Simulation summary

* In6NP5 in P2, In_{P}⁰ (site 3 of 3), 24-atom cell, from the pure elements: DFT-r2SCAN (remark: doubtful: it includes the strain energy of another functional's geometry) defect formation energy 2.21 eV
* 4H-germanium, V_{Ge}⁰ (site 2 of 2), 32-atom cell, from the pure elements: PET-OMat-S (machine-learned potential) defect formation energy 2.38 eV
* HfMoN2 in P-6m2, Mo_{Hf}⁰, 32-atom cell, from the pure elements: LAK (remark: doubtful: it includes the strain energy of another functional's geometry) defect formation energy 2.94 eV
* zirconium triselenide (ZrSe3) in P21/m, Se_{i}⁰, 32-atom cell, Zr-rich: SevenNet-0 (machine-learned potential) (remark: doubtful: it includes the strain energy of another functional's geometry) defect formation energy 2.83 eV
* hafnium titanate (HfTiO4) in Pmn21, V_{Ti}⁰, 24-atom cell, from the pure elements: vdW-DF2 defect formation energy 15.24 eV
* MoRe3S4Te4 in R3m, neutral Mo-on-Te antisite (next to 3 Re), 48-atom cell, from the pure elements: DFT-PBEsol defect formation energy 3.27 eV
* NbMo3As4 in Pm, neutral As-on-Mo antisite (site 2 of 3), under -1% of biaxial strain in the (001) plane (on the ordered crystal's own axes), 32-atom cell, from the pure elements: SevenNet-0 (machine-learned potential) defect formation energy 1.50 eV
* AgAlCu in P3m1, V_{Cu}⁰, 27-atom cell, from the pure elements: PET-MAD-S 1.6 (machine-learned potential) defect formation energy 0.73 eV
* Ti5Ge3 in P63/mcm, neutral Ge vacancy, 32-atom cell, Ge-rich: DFT-r2SCAN defect formation energy 4.14 eV
* Ge3Si8Sn in P1, V_{Si}⁰ (site 5 of 8), 24-atom cell, from the pure elements: DFT (LDA) (remark: doubtful: it includes the strain energy of another functional's geometry) defect formation energy 1.86 eV
* Pt3Al in P4/mbm, neutral Pt vacancy (site 2 of 3), 32-atom cell, Pt-rich: DFT-PBEsol defect formation energy 1.98 eV
* HfZrCN in R3m, neutral He interstitial, 28-atom cell, from the pure elements: DFT-r2SCAN defect formation energy 3.95 eV